Computed values

With HSE06, we obtain for As2 O5 (Pnma) a net magnetic moment of 0.0 μB per atom.
Calculations on the thallium aluminum sulfide TlAl2S3 (P-3m1) with r2SCAN yield a net magnetic moment of 0.0 μB per atom.
With r2SCAN, we obtain for the chromium manganese boride CrMnB3 (Cmcm) a net magnetic moment of 0.0 μB per atom.
Calculations on Mo2OS3 (Cm) with r2SCAN yield a net magnetic moment of 0.0 μB per atom.
With r2SCAN, we obtain for the potassium manganese sulfide KMnS2 (I-4m2) a net magnetic moment of 1.0 μB per atom.
With r2SCAN, we obtain for As2 Cs1 Cu1 Ni12 Zn9 (P4/mmm) (remark: the magnetic order is undecided) a net magnetic moment of 0.0 μB per atom.
Calculations on As2 Cu1 Ga3 Te2 (P-4m2) with r²SCAN+rVV10 yield a net magnetic moment of 0.0 μB per atom.
With HSE06+D3, we obtain for Ba3 F48 P8 Pd1 (Amm2) a net magnetic moment of 0.0 μB per atom.
Calculations on Ba3 O8 Sr1 (P2/c) with r²SCAN+rVV10 yield a net magnetic moment of 0.0 μB per atom.
With HSE06, we obtain for Ag1 Al1 Ga1 Li1 Mg1 S5 (P21) a net magnetic moment of 0.0 μB per atom.
With PBEsol, we obtain for B8 Ge2 Hf5 (P-6m2) a net magnetic moment of 0.0 μB per atom.
Calculations on Ni3Pt2Ag2 (R-3m) with r²SCAN+rVV10 (remark: the magnetic order is undecided) yield a net magnetic moment of 0.0 μB per atom.